Formula; Symmetry; Functional; Result
rhombohedral In2Sr2Zn15; R-3m; r2SCAN; "reflectance (450 nm) 75 %; reflectance (550 nm) 73 %; reflectance (633 nm) 73 %; reflectance (650 nm) 72 %"
orthorhombic AuF4; Fdd2; r2SCAN shifted to the HSE06 gap; "calculated onset above band gap 0.11 eV; onset of direct absorption at 10 per μm 2.12 eV; direct absorption at 589 nm 6.9 per μm; efficiency of an ideal solar cell 0.5 μm thick by direct absorption 19.6 %"
orthorhombic CuZn3; Pmmn; r2SCAN; "interband ε2 (3 eV) 22; interband ε2 (5 eV) 4.1"
monoclinic Au2KNa3Sb2; Pm; r2SCAN+rVV10; "electrons per atom (filled shells, K 3p) 6.0; band centre from the valence band top (filled shells, K 3p) -14.34 eV; electrons per atom (filled shells, Au 5d) 9.8; band centre from the valence band top (filled shells, Au 5d) -3.91 eV; electrons per atom (filled shells, Sb 5s) 1.7; band centre from the valence band top (filled shells, Sb 5s) -8.66 eV"